Calculated properties

At the r2SCAN level, interstitial F in amorphous InGaZnO4 of low density (5.24 g/cm³) (charge -1, as a fluoride ion, with F bonded to Zn at 2.00 Å, Zn at 2.03 Å) (remark: a learned potential made the glass) shows a highest defect-mode frequency in the harmonic, fixed-host approximation of 343 cm-1 and a Bader partial charge on that fluorine of -0.78 e.